Calculated properties

monoclinic hafnium(IV) oxide, Li in an interstitial position (Li_i), at the lowest point of the migration energy curve
functional: r2SCAN meta-GGA
remark: not checked against measurements
V_rel (q = +1, E_F = VBM): 2.4 Å³
relaxation volume in charge state +1 with the Fermi level at the conduction band minimum: 3.3 Å³

diamond cubic elemental silicon, substitutional Zn (Zn_Si), most stable geometry for each charge state
functional: HSE06 hybrid DFT
remark: the spin is unsure
relaxation volume of the defect with charge 0: 3.6 Å³
slope of the defect formation energy versus biaxial strain in the (001) plane (tensile positive) for charge state 0: -28 meV/%
dE_f/dε for uniaxial stress ∥ [110] (ε > 0 in tension, q = 0, min. over orientations): -41 meV/%
rate of change of the formation energy with uniaxial-stress tensile strain along [110], q = 0, highest value over orientations: 15 meV/%

carborundum (SiC) (space group P63mc, hexagonal), carbon interstitial at the 30-degree Si-core basal-plane Shockley partial, 4H polytype, Burgers vector 1/3⟨1-100⟩, line along ⟨11-20⟩, glide plane (0001), core structure: glide set, with its core atoms paired along the line, one defect per 12.3 Å of line
functional: r2SCAN meta-GGA
V_rel in bulk (charge state 0): 13.3 Å³